1. gaseous AlCl(NHtBu)⁺, singlet, rearranged, cation of: (tert-butylamido)chloroaluminium: ωB97X-D3(BJ) E_ZPE 3.824 eV
2. Si-I, substitutional niobium, net spin 0 μB at charge +1 and 1 μB at charge 0: DD-r²SCAN ε(+1/0) − E_v 0.32 eV, E_c − ε(+1/0) 0.82 eV [measured: Si (Fd-3m): defect level below the conduction band = 0.62 eV (for Nb, donor, Nb implanted, junction space-charge techniques)]
3. amorphous InGaZnO4 of low density (5.53 g/cm³), Zn atom (neighbours O at 1.93, 1.94, 1.94 and 2.05 Å; nearest metal Zn at 3.06 Å), defect-free, quenched sample 5: r²SCAN ΔSCF (remark: not checked against measurements; a learned potential made the glass) Zn 2p XPS binding energy shift vs. the mean over Zn atoms in the defect-free film -0.25 eV
4. monoclinic HfO2 (space group P21/c), Al on Hf's site next to N on O's site, charge +1, spin 1/2, on the O site with 3 Hf at a mean 2.08 Å, about C1 symmetry, nucleus: N with 1 O at 1.37 Å, 1 Al at 1.88 Å and 1 Hf at 2.14 Å, part of the defect and with the most spin: DD-PBE0 on HSE06 geometries (remark: this charge is never the stable one) ¹⁴N isotropic hyperfine coupling constant 32.6 MHz, ¹⁴N anisotropic hyperfine constant b (A∥ = a + 2b) 40.7 MHz, C_Q(¹⁴N) -5.99 MHz, N↑ − N↓ in the atom's Voronoi cell 0.746 electrons
5. clean Mo(110), B atom (in BCl; bonded to Cl, and to 4 Mo of the surface) of reacted BCl3 (split into BCl (on Mo) and 2 × Cl (on Mo)), coverage 0.89 per nm²: RPBE ΔSCF on r²SCAN+rVV10 geometries (remark: not checked against measurements; other products may be lower) ΔE_B(B 1s) relative to B bound to 3 Cl in BCl3(g), with the adsorbate-free work function φ added to the Fermi-referenced E_B -6.72 eV
6. amorphous In-Ga-Zn oxide (In:Ga:Zn = 1:1:4), O atom (bonded to 2 In, 1 Ga and 1 Zn; 2.59 Å from the defect) at interstitial H (charge +1; as a hydroxyl; nearest metals Zn at 2.4 Å, Zn at 2.4 Å, Zn at 2.5 Å, Zn at 2.7 Å and Zn at 2.8 Å): HSE06 on r²SCAN geometries (remark: such values missed their lab check; a learned potential made the glass) oxygen-17 quadrupolar coupling C_Q -2.46 MHz
7. Zn at the (10-13)[1-210] symmetric tilt grain boundary of hcp Ru, one solute atom per 0.67 nm²: RPBE (remark: only its sign in r2SCAN was checked against measurements) Rice-Wang ΔW_sep per solute, most favorable free-surface site on either side of the fracture (< 0 embrittling) -1.05 eV
8. initially bare bixbyite In2O3(111), after replacing 0.6 O per nm² by 2 F each, 1.78 nm² cell: r²SCAN+rVV10 (remark: from a provisional projection) mean F-In ICOHP for added fluorine bonded to 2 In -2.87 eV, avg. F-In bond order from ICOBI, added F on 2 In 0.30
9. Ce-doped m-ZrO2 (P21/c), 6.25 cat% Ce, clamped to the polar phase's (001) plane at +3% biaxial strain, in its own lowest orientation, one quasi-random Zr30Ce2O64 cell: r²SCAN+rVV10 effective coordination number of cerium 6.6, average bond distance of Ce to its bonded neighbors 2.258 Å, effective coordination number of zirconium 6.6, average bond distance of Zr to its bonded neighbors 2.149 Å, effective coordination number of oxygen 3.4, average bond distance of O to its bonded neighbors 2.157 Å
10. β-Ga2O3 (space group C2/m), C on O's site next to Cl on O's site, charge -1, on the O site with 4 Ga at 1.87 to 2.07 Å and the O site with 3 Ga at 1.84 to 1.94 Å, atom: Ga with 1 C at 1.95 Å, 4 O at 1.98 to 2.09 Å and 1 Cl at 2.50 Å, 1.9 Å from the defect: DFT-r2SCAN ground-state Bader charge of Ga 1.76 e, Δq_Bader(Ga) relative to the pristine bulk -0.24 e
11. CH2NH adsorbate on the Al/Rh-terminated RhAl(110) facet: optB88-vdW//rev-vdW-DF2 (remark: the same calculation in rev-vdW-DF2 missed its lab check) energy of adsorption (negative = exothermic) -1.33 eV, formation energy relative to CH4(g), NH3(g) and H2(g) 1.01 eV
12. 4H-SiC (space group P6_3mc, hexagonal), complex formed by a vacant carbon site and a vacant carbon site, 4H polytype, charge +1, spin 1/2, on the hexagonal site of C and the quasi-cubic site of C, about Cs symmetry, nucleus: Si with 3 C at 1.87 to 1.91 Å and 1 Si at 2.62 Å, with the most spin, mean of 2 alike: DFT-HSE06 (remark: the isotropic part lacks core polarization) isotropic hyperfine constant a(²⁹Si) -223 MHz, A_dip(²⁹Si) (A∥ = A_iso + 2A_dip) -30.7 MHz
13. freestanding (100)-oriented Hf0.5Zr0.5O2 thin film 8 cation layers thick, cut from the ferroelectric orthorhombic Pca2_1 phase, polar axis c, Hf and Zr in alternate planes, in-plane lattice relaxed, with areas as cut, bare, faces named by its polarization as cut: r²SCAN+rVV10 (remark: not checked against measurements; the film left that phase as it relaxed, and what it became depends on the search) effective coordination number in cation layer 7, counted from the positively polarized surface 6.3, effective coordination number in cation layer 8, counted from the positively polarized surface 5.1
14. aqueous cleavage of the Si-N bond of Si(NH2)3-NH2 (a cluster model of silicon nitride) by H2O2 (keeping its O-O bond), 3 further explicit waters, etchant at 1 mol/L, associative path: LC-ωPBE-D3(BJ)/SMD//B3LYP-D4 (remark: this method missed its lab check) Gibbs free energy of association of the separated reactants into the reactant complex at 25 °C 5.8 kJ mol⁻¹, relative Gibbs energy of TS1 (Si-O formation, 25 °C, separated reactants taken as zero) 50.7 kJ mol⁻¹, free energy of the adduct intermediate relative to the isolated reactants at 25 °C -8.0 kJ mol⁻¹, G_rel(TS2) at 25 °C (Si–N bond rupture, isolated reactants = 0) 10.8 kJ mol⁻¹, G_rel of the product complex (25 °C, reference: infinitely separated reactants) -55.7 kJ mol⁻¹
15. wurtzite GaN (space group P63mc), Cu on Ga's site, charge 0, spin 1, about Cs symmetry: DD-PBE0 on HSE06 geometries total spin population on the Cu atoms 0.81 electrons, total spin population on the Ga atoms 0.02 electrons, total spin population on the N atoms 1.17 electrons
16. monoclinic ZrO2, complex formed by a vacant oxygen site and a carbon-for-oxygen substitution, charge 0, on the O site with 3 Zr at 2.05 to 2.16 Å and the O site with 4 Zr at 2.15 to 2.27 Å, atom: Zr with 5 O at 2.07 to 2.32 Å and 1 C at 2.09 Å, 2.1 Å from the defect: r²SCAN ΔSCF (remark: such values missed their lab check, which had only other elements) ΔE_B(Zr 3d) relative to the perfect crystal -1.19 eV, initial-state contribution to the Zr 3d core-level shift relative to the perfect crystal -0.84 eV, final-state term of the Zr 3d CLS (referenced to the defect-free bulk) -0.35 eV
17. a-Ga-Zn-O (cation ratio Ga:Zn = 1:2), O atom (of those within 4 Å) whose 1s level changes most at interstitial H (charge -1): r²SCAN ΔSCF (remark: not checked against measurements; a learned potential made the glass; some sites include a lasting rearrangement of the glass; most sites probably have a lower form) intersite spread in the chemical shift of the O 1s photoelectron binding energy (1σ, 8 sites) 0.25 eV
18. one Pt atom on free-standing pristine monolayer 1T-TiS2: HSE06+rVV10 on r²SCAN+rVV10 geometries (remark: not checked against measurements) barrier to cross the sheet from its landing position 1.94 eV
19. decomposition of adsorbed MoI to Mo and I adatoms on the Si-terminated (10-11) face of hexagonal-phase MoSi2: RPBE//rev-vdW-DF2 (remark: this method puts whole depositions too far uphill; the surface itself rearranges) surface reaction energy ΔE, each adsorbate in its own cell 0.91 eV
20. gaseous [AlH2Cl]2: PBE0-D3(BJ) shortest Al-H distance, centre to ligand 1.563 Å, longest Al–H distance from central atom to ligand 1.734 Å, shortest Al-Cl distance, centre to ligand 2.093 Å, longest Al–Cl distance from central atom to ligand 2.307 Å, IAO atomic charge at the Al center 0.84 e, Q_Bader of the central Al 2.33 e
21. the aqueous cleavage of the Si-O bond of SiF3-OSi(NH2)3 (a cluster model of silicon oxynitride) by HF with H3O⁺, 3 further explicit waters, etchant at 1 mol/L, its parts already together, associative path: r²SCAN-D4/SMD//B3LYP-D4 (remark: this method missed its lab check) Gibbs free energy barrier at 25 °C (largest rise from the reactants or any preceding minimum) 34.7 kJ mol⁻¹, log10 of the Eyring rate constant per bond (s⁻¹) at 25 °C and 1 M preassociated etchant 6.7
22. the reaction Cu(dmap)2* → Cu(CH3N(CH3)CH2C(CH3)O)(dmap)* + H* on Al-terminated θ-CuAl2(001) precovered with 1.1 dmap per nm², 1.83 nm² cell, dmap: 1-dimethylamino-2-propoxide: optB88-vdW//rev-vdW-DF2 (remark: the same calculation in rev-vdW-DF2 missed its lab check on clean surfaces' barriers; the surface itself rearranges; it binds differently on the clean surface) difference in gas-referenced transition-state energy between the covered and clean surfaces (covered − clean) 0.42 eV
23. the product complex of the gas-phase protolysis Cu(acac)2 + HCl → Cu(acac)Cl + Hacac, doublet; Hacac: acetylacetone (enol), acac: acetylacetonate: ωB97X-D3(BJ) S − S(separated reactants) at 298 K and 1 bar -123.0 J/(mol K), Hirshfeld group charge Q of the atoms originating from the first reactant 0.29 e, N_α − N_β on the first reactant fragment 0.90
24. O in-diffusion at Al/Sc-terminated Al3Sc(111), the most weakly bound atom of an adsorbed layer of 10.3 O atoms/nm² (9 per cell), with the others left on the surface, from its most stable site up to 2.15 Å deep to that 2.15 to 4.3 Å deep: RPBE + harmonic transition-state theory on rescaled rev-vdW-DF2 geometries and vibrations (remark: not checked against measurements; the layer reconstructs the surface, and other reconstructions may be lower) base-10 logarithm of the rate constant in s⁻¹ at 200 °C -6.2, base-10 logarithm of the rate constant in s⁻¹ at 300 °C -2.8, base-10 logarithm of the rate constant in s⁻¹ at 400 °C -0.4